DFT results

Formula; Space group; Functional; Result
monoclinic C3Mo2Zr2; C2/m, No. 12; r2SCAN; "electron phonon coupling lambda 0.50; three lowest branches share of lambda 30 %; superconducting temperature 1.9 K; superconducting temperature anisotropic 2.0 K; superconducting temperature by McMillan's formula 2.3 K; superconducting temperature by Allen and Dynes formula 2.4 K"
HfCuSiAs; P4/nmm; r2SCAN; "electron phonon coupling lambda 0.19; three lowest branches share of lambda 11 %; superconducting temperature 0.00 K; superconducting temperature anisotropic 0.00 K; Sommerfeld coefficient with phonon enhancement 1.6 mJ/(K² mol of formula units); states of both spins at Fermi level 0.15 per eV per atom"
hexagonal CNb2P; P6_3/mmc, No. 194; r2SCAN; "electron phonon coupling lambda 0.46; three lowest branches share of lambda 25 %; superconducting temperature 1.4 K; superconducting temperature anisotropic 1.5 K; superconducting temperature by McMillan's formula 1.6 K; superconducting temperature by Allen and Dynes formula 1.6 K"
orthorhombic AuY2; Pnma, No. 62; PBEsol + SOC; "electron phonon coupling lambda 0.45; three lowest branches share of lambda 14 %; superconducting temperature 0.43 K; superconducting temperature anisotropic 0.52 K; superconducting temperature by McMillan's formula 0.51 K; superconducting temperature by Allen and Dynes formula 0.52 K"